Task: estimate the r2SCAN result for UTlRbO4 [I4mm].
Answer: formation enthalpy -2.6 eV/atom

Q: What does r2SCAN give for Y2TaRu3 [Cmmm]?
A: The formation enthalpy is -0.4 eV/atom.

Q: What does r2SCAN give for MnNi2Te3 [C2/m]?
A: The formation enthalpy is -0.3 eV/atom.

Q: What does r2SCAN give for AgRuF5 [C2/c]?
A: The formation enthalpy is -1.8 eV/atom.

Task: estimate the r2SCAN+U result for ZnPuF6·3H2O [P-1].
Answer: formation enthalpy -2.2 eV/atom

Q: What does r2SCAN give for AuFe2MnN [P4/mmm]?
A: The formation enthalpy is -0.2 eV/atom.

Task: estimate the r2SCAN+rVV10 result for Cs5P5Se12 [P-4].
Answer: formation enthalpy -0.7 eV/atom

Q: What does r2SCAN give for GaZnFe4C2 [P-6m2]?
A: The formation enthalpy is 0.1 eV/atom.

Q: What does r2SCAN+rVV10 give for CrSb2S4Br [C2/m]?
A: The formation enthalpy is -0.6 eV/atom.

Task: estimate the r2SCAN result for BiF4 [I4_1/amd].
Answer: formation enthalpy -2.1 eV/atom

Task: estimate the r2SCAN result for GaRh5La2B2 [P4/mbm].
Answer: formation enthalpy -0.7 eV/atom

Task: estimate the r2SCAN+rVV10 result for InTl2SbBr6 [R3].
Answer: formation enthalpy -0.8 eV/atom